Q: What does DFT-r2SCAN give for LiInMo2O8 (lithium indium double molybdate) [P21/c, No. 14]?
A: The electrons per atom (filled shells, O 2p) is 4.8 and the band centre from the valence band top (filled shells, O 2p) is -1.74 eV.

Task: estimate the DFT-r2SCAN result for Ca2VO7As [Cm, No. 8].
Answer: electrons per atom (filled shells, V 3d) 2.9, band centre from the valence band top (filled shells, V 3d) -2.83 eV, electrons per atom (filled shells, As 4s) 0.5, band centre from the valence band top (filled shells, As 4s) -7.99 eV, electrons per atom (filled shells, As 4p) 1.1 and band centre from the valence band top (filled shells, As 4p) -4.29 eV